BaCaMgAs2 (Cmc21) was studied in r2SCAN and r2SCAN+rVV10 (remark: signs depend on the cell's orientation), where its ionic Pockels tensor component r33^ion equals 1.60 pm/V, its ionic Pockels tensor component r23^ion equals -0.87 pm/V, its ionic Pockels tensor component r42^ion equals -0.85 pm/V, its ionic Pockels tensor component r13^ion equals -1.01 pm/V and its ionic Pockels tensor component r51^ion equals -0.25 pm/V.
Within r2SCAN, ZnMo2O7 (P21) (remark: signs depend on the cell's orientation) is found to have an ionic Pockels tensor component r22^ion of -3.44 pm/V, an ionic Pockels tensor component r43^ion of -2.17 pm/V, an ionic Pockels tensor component r41^ion of -1.01 pm/V, an ionic Pockels tensor component r12^ion of -0.38 pm/V, an ionic Pockels tensor component r61^ion of -0.27 pm/V and an ionic Pockels tensor component r52^ion of -0.36 pm/V.